{"formula": "Pb3SnSe3Te", "sg": "No. 38", "case": "substitutional Na on the Pb site (next to 4 Se and 2 Te), substitution level 1/12", "xc": "MS-B86bl", "calculated largest energy gap near the Fermi level [eV]": 0.212, "calculated energy gap between occupied and unoccupied states [eV]": 0.000}
{"formula": "Ba2BiTaO6", "sg": "No. 148", "case": "substitutional Mg on the Bi site, substitution level 1/4", "xc": "PBEsol", "remark": "doubtful", "total spin magnetic moment of the cell [μB]": 0.388, "maximum local spin moment [μB]": 0.019}
{"formula": "Ti2CuAl", "sg": "No. 11", "case": "(0 0 1) surface plane, 15.0 Å slab", "xc": "PET-OMat-S (machine-learned potential)", "surface formation energy [J m⁻²]": 2.09}
{"formula": "Mg3Sc2Au2Zn", "sg": "No. 115", "xc": "r²SCAN+rVV10", "mean density of states in a window of roughly ±0.4 eV centred on EF [states/eV per atom]": 0.452}
{"formula": "Ga2SeS", "sg": "Pm", "case": "sheet, 2 layers", "xc": "r²SCAN+D3(BJ)", "cleavage energy Ecl [J m⁻²]": 0.27}
{"formula": "K3Ni2F7", "sg": "No. 139", "case": "substitutional Sr on the K site (9-fold site), substitution level 1/6", "xc": "AM05", "remark": "not the ground state", "substitutional energy [eV]": -2.41}
{"formula": "Pd4Cu3Ga2", "case": "(10-10) slab, roughly 7 angstroms thick, using the ordered phase's crystallographic axes", "xc": "mTASK", "mean density of states in a window of roughly ±0.2 eV centred on EF [states/eV per atom]": 0.309}
{"formula": "SmCoIn5", "sg": "No. 123", "xc": "BEEF-vdW", "remark": "not the ground state", "mean density of states in a window of roughly ±0.4 eV centred on EF [states/eV per atom]": 1.253, "spin polarization P close to the Fermi level [%]": 64.73, "maximum local spin moment [μB]": 5.476}
{"formula": "Hf3InN2", "sg": "P63/mmc", "case": "Bi substituting for In, 1 in 6", "xc": "r2SCAN", "mean density of states in a window of roughly ±0.4 eV centred on EF [states/eV per atom]": 0.312}
{"formula": "CuHg2BSe4", "sg": "No. 5", "xc": "HSE06", "calculated energy gap [eV]": 0.73}
{"formula": "InGaSe2", "sg": "C2/m", "case": "sheet, 1 layer", "xc": "rev-vdW-DF2", "electron affinity (EA) [eV]": 4.49}
{"formula": "SrMg2InSn", "sg": "I4mm", "case": "(100) surface, 11.7 Å film", "xc": "HISS", "mean density of states in a window of roughly ±0.2 eV centred on EF [states/eV per atom]": 0.232}
{"formula": "Mg6Pt5Au", "sg": "No. 10", "case": "substitutional Sn on the Mg site (next to 2 Au, 4 Mg and 6 Pt), substitution level 1/12", "xc": "rVV10", "remark": "doubtful: it includes the strain energy of another functional's geometry", "substitutional energy [eV]": 1.34}
{"formula": "TaSn2Pt2Se10", "sg": "No. 164", "case": "neutral Ta-on-Pt antisite defect, 45 atoms per supercell, pure elements as reference", "xc": "rVV10", "defect formation energy [eV]": -0.17}
{"formula": "HfAlC2", "sg": "No. 123", "xc": "PBEsol", "mean density of states in a window of roughly ±0.2 eV centred on EF [states/eV per atom]": 0.601, "average electron speed at the Fermi level [10⁵ m/s]": 4.382, "Voigt–Reuss–Hill shear modulus [GPa]": 113.0, "Young's modulus (Voigt–Reuss–Hill average) [GPa]": 286.9, "c11 [GPa]": 384.5, "c12 [GPa]": 144.8}
{"formula": "Ga8Se5S3", "sg": "P3m1", "case": "Ge substituting for Ga (site 2 of 8), 1 in 24", "xc": "r²SCAN+rVV10", "remark": "doubtful", "total spin magnetic moment of the cell [μB]": 0.250, "maximum local spin moment [μB]": 0.046}